When a-Zr0.78La0.22O1.89 is calculated with r2SCAN+rVV10 (remark: a learned potential made the glass; this method failed its lab check; its conductivities tend to be low), the k_AF (T = 600 K) is 1.08 W/mK.
We ran r2SCAN with HSE06's shift on a-Al0.57Hf0.43O1.715 (remark: a learned potential made the glass) and found that its calculated E_g (Tauc) is 5.769 eV and its index of refraction at 633 nm is 1.894.
We ran r2SCAN with HSE06's shift on amorphous Sb50Ge17Se33 (remark: a learned potential made the glass; this method failed a lab check: Tauc gap, between like materials) and found that its calculated E_g (Tauc) is 0.446 eV.
We ran a learned potential on a-Si0.56Ta0.22Y0.22OxNy (N/(N+O) = 0.23) and found that its mass density (ρ) is 4.471 g cm⁻³, its number density n is 73.037 atoms/nm³ and its mean cation co-ordination number is 4.842.